First-principles data

According to LDA, the (110) surface plane of Al3 Cu1 Ni4 in No. 123 (6.1 Å film) (remark: doubtful: it includes the strain energy of another functional's geometry) has a surface formation energy of 2.0 J m-2.
At the AM05 level, the (100) surface plane of Ba1 Pd1 Si3 in No. 107 (8.7 Å film) shows an electron work function of 3.2 eV.
According to PBEsol, a film with its surfaces parallel to the (10-11) planes of Ga8 Mg1 Pd6 (about 12 Å thick (on the ordered crystal's own axes), with Al for the outermost Ga) has an avg. NN distance rNN of 2.491 angstrom, a vertical height h between the lowest and highest atoms of 10.38 angstrom and a nearest-neighbour distance from a substitution site to the rest of the slab of 2.439 angstrom.
At the r²SCAN level, substitutional O on the N site (site 3 of 3) in Al1 In4 N5 in No. 119 (1 in 25) shows an energy of substitution of -2.4 eV.
According to r2SCAN+SOC, substitutional Zn on the Hg site in Cu2 Hg1 Sn1 Te4 in No. 121 (1 in 4) has an energy of substitution of -0.5 eV.
According to r2SCAN+D3(BJ), a sheet of beta-TeI in C2/m (2 layers) has an ionization potential of 6.0 eV.
At the r²SCAN level, RhPtAl2 in P4/mmm (remark: doubtful: the cell and its end members may not have kept one structure) shows a mixing energy relative to RhAl and PtAl in the Pm-3m structure of -6.781 meV atom⁻¹.
At the PBEsol level, Hg2 Mg3 S1 Se4 in No. 8 shows a volume per atom of 27 Å^3/atom.
According to optB88-vdW, the (001) surface of SrGeN2 in P21/c (7.9 Å film) (remark: doubtful: it includes the strain energy of another functional's geometry) has a surface formation energy of 1.3 J m-2.
According to LDA, the (001) surface plane of alpha-BaCu2S2 (5.1 Å film) has a calculated Eg^dir of 0.832 eV. As measured, bulk BaCu2S2 (α, Pnma) has a band gap of 2.3 eV.
According to HSE03, substitutional Au on the Mo site in beta-molybdenum digermanide (1 in 16) has a DOS within ~0.4 eV of EF of 0.170 states/eV per atom.
According to PET-OMat-S (machine-learned potential), the (100) surface plane of Al1 Ni7 in No. 139 (3.5 Å film) has a surface formation energy of 2.3 J m-2.